First-principles data

Compound, System, Functional, Remark, "avg. W-Al bond length, deposit–substrate [Å]", "avg. W-O bond length, deposit–substrate [Å]"
body-centred cubic tungsten (100) substrate with a thin melt-quenched Al2O3 coating, "film areal density 50×10¹⁴ cm⁻², averaged over 2 structural models, A = 161 Å²", DFT-r2SCAN, a learned potential made the layer; the bare face reconstructs in this cell, 2.91, 2.18